Simulation summary

Q: What does r2SCAN molecular dynamics give for a recoiling O atom in SiO2 (α-quartz structure, bonded to 2 Si, 180-atom cell at 0 K, kicked along [-0.78 1 -0.22 -0.16], 89° from pointing at a bonded neighbour, on a line that passes 0.8 Å from the O atom 3.5 Å ahead)?
A: The highest kinetic energy reached by any atom except the primary knock-on atom after a recoil of 11.9 eV is 2.1 eV, the highest kinetic energy reached by any atom except the primary knock-on atom after a recoil of 13.1 eV is 0.4 eV and the highest kinetic energy reached by any atom except the primary knock-on atom after a recoil of 14.3 eV is 1.4 eV.

Task: estimate the r2SCAN molecular dynamics result for the nitrogen recoil atom in silicon nitride (β-Si3N4 structure, on a threefold axis, bonded to 3 Si, 182-atom cell at 0 K, kicked along [-0.73 0.22 0.51 1], 40° from pointing at a bonded neighbour, on a line that passes 0.4 Å from the Si atom 4.3 Å ahead).
Answer: highest kinetic energy reached by any atom except the primary knock-on atom after a recoil of 29.7 eV 5.3 eV, highest kinetic energy reached by any atom except the primary knock-on atom after a recoil of 32.6 eV 4.6 eV and highest kinetic energy reached by any atom except the primary knock-on atom after a recoil of 35.7 eV 3.5 eV

Q: What does r2SCAN molecular dynamics give for the aluminum recoil atom in aluminum nitride (#186) (wurtzite structure, bonded to 4 N, 192-atom cell at 0 K, kicked along [-0.51 0.89 -0.38 -1], 42° from pointing at a bonded neighbour, on a line that passes 0.5 Å from the N atom 4.3 Å ahead)?
A: The highest kinetic energy reached by any atom except the primary knock-on atom after a recoil of 11.9 eV is 1.5 eV, the highest kinetic energy reached by any atom except the primary knock-on atom after a recoil of 14.3 eV is 1.8 eV, the highest kinetic energy reached by any atom except the primary knock-on atom after a recoil of 17.2 eV is 2.1 eV, the highest kinetic energy reached by any atom except the primary knock-on atom after a recoil of 20.6 eV is 2.4 eV, the highest kinetic energy reached by any atom except the primary knock-on atom after a recoil of 24.8 eV is 2.9 eV and the highest kinetic energy reached by any atom except the primary knock-on atom after a recoil of 29.7 eV is 3.5 eV.

Q: What does r2SCAN molecular dynamics give for the aluminum recoil atom in alumina (corundum structure, bonded to 6 O, 190-atom cell at 0 K, kicked about 3° off [0001], 46° from pointing at a bonded neighbour, on a line that passes 0.1 Å from the Al atom 2.6 Å ahead)?
A: The highest kinetic energy reached by any atom except the primary knock-on atom after a recoil of 27.1 eV is 14.2 eV, the highest kinetic energy reached by any atom except the primary knock-on atom after a recoil of 29.7 eV is 16.5 eV, the highest kinetic energy reached by any atom except the primary knock-on atom after a recoil of 35.7 eV is 22.0 eV, the highest kinetic energy reached by any atom except the primary knock-on atom after a recoil of 42.8 eV is 28.7 eV, the highest kinetic energy reached by any atom except the primary knock-on atom after a recoil of 46.9 eV is 32.6 eV and the highest kinetic energy reached by any atom except the primary knock-on atom after a recoil of 51.4 eV is 36.8 eV.

Q: What does r2SCAN molecular dynamics give for a recoiling O atom in HfO2 (monoclinic baddeleyite structure, axes a < b < c, β = 99°, bonded to 4 Hf, 192-atom cell at 0 K, kicked about 3° off the line of one of its bonds, towards that neighbour, 3° from pointing at a bonded neighbour, 53° from the c axis, on a line that passes 0.1 Å from the Hf atom 2.1 Å ahead) (remark: the pseudopotentials are a few % off in the closest collision)?
A: The highest kinetic energy reached by any atom except the primary knock-on atom after a recoil of 32.6 eV is 7.9 eV and the highest kinetic energy reached by any atom except the primary knock-on atom after a recoil of 35.7 eV is 8.8 eV.

Q: What does r2SCAN molecular dynamics give for a recoiling S atom in WS2 (2H polytype, bonded to 3 W, 150-atom cell at 0 K, at r2SCAN+rVV10's lattice, kicked about 3° off the line of one of its bonds, away from that neighbour, 98° from pointing at a bonded neighbour, 133° from the c axis, on a line that passes 0.3 Å from the S atom 4.8 Å ahead)?
A: The highest kinetic energy reached by any atom except the primary knock-on atom after a recoil of 6.91 eV is 1.2 eV, the highest kinetic energy reached by any atom except the primary knock-on atom after a recoil of 8.29 eV is 1.8 eV, the highest kinetic energy reached by any atom except the primary knock-on atom after a recoil of 9.09 eV is 2.1 eV and the highest kinetic energy reached by any atom except the primary knock-on atom after a recoil of 9.95 eV is 0.4 eV.

Task: estimate the r2SCAN molecular dynamics result for a recoiling Si atom in Si (Fd-3m) (bonded to 4 Si, 144-atom cell at 0 K, kicked about 3° off [-3-1-1], 57° from pointing at a bonded neighbour, on a line that passes 0.2 Å from the Si atom 4.5 Å ahead).
Answer: highest kinetic energy reached by any atom except the primary knock-on atom after a recoil of 20.6 eV 7.7 eV, highest kinetic energy reached by any atom except the primary knock-on atom after a recoil of 22.6 eV 9.4 eV and highest kinetic energy reached by any atom except the primary knock-on atom after a recoil of 24.8 eV 11.3 eV

Q: What does r2SCAN molecular dynamics give for the germanium recoil atom in SiGe (#216) (bonded to 4 Si, 144-atom cell at 0 K, kicked about 3° off [110], 33° from pointing at a bonded neighbour, on a line that passes 0.2 Å from the Ge atom 3.9 Å ahead)?
A: The highest kinetic energy reached by any atom except the primary knock-on atom after a recoil of 20.6 eV is 4.7 eV, the highest kinetic energy reached by any atom except the primary knock-on atom after a recoil of 24.8 eV is 5.5 eV, the highest kinetic energy reached by any atom except the primary knock-on atom after a recoil of 27.1 eV is 6.1 eV and the highest kinetic energy reached by any atom except the primary knock-on atom after a recoil of 29.7 eV is 7.3 eV.